Simulation summary

crystal  system  method  remark  segregation energy from the ninth atomic layer to the second atomic layer (negative if favourable) [eV]  segregation energy from the ninth atomic layer to the third atomic layer (between the dimer rows) (negative if favourable) [eV]  segregation energy from the ninth atomic layer to the third atomic layer (under a dimer row) (negative if favourable) [eV]  segregation energy from the ninth atomic layer to the fourth atomic layer (between the dimer rows) (negative if favourable) [eV]  segregation energy from the ninth atomic layer to the fourth atomic layer (under a dimer row) (negative if favourable) [eV]  segregation energy from the ninth atomic layer to the sixth atomic layer (negative if favourable) [eV]
clean Si(001)-2×1 terminated by a monolayer of As  neutral Ge atom on Si's site, 2.36 nm² supercell  RPBE//r2SCAN+rVV10  r2SCAN+rVV10 missed its lab check  -0.05  -0.07  0.06  -0.06  0.05  0.00